Calculated properties

According to r²SCAN, Nd$_3$Si$_2$O$_8$Cl (Pnma, orthorhombic) has a bulk over shear modulus of 2.29, a longitudinal sound speed of 5.97 km/s, a transverse sound speed of 3.14 km/s, a mean sound speed of 3.51 km/s, a Debye temperature of 426 K and a minimum lattice thermal conductivity of 1.1 W/(m K).

According to r²SCAN, La$_6$Ga$_2$Al (Immm, orthorhombic) has an electrons per atom (filled shells, Ga 4p) of 2.1, a band centre from the Fermi level (filled shells, Ga 4p) of -1.22 eV, an electrons per atom (filled shells, Al 3p) of 2.2 and a band centre from the Fermi level (filled shells, Al 3p) of -1.22 eV.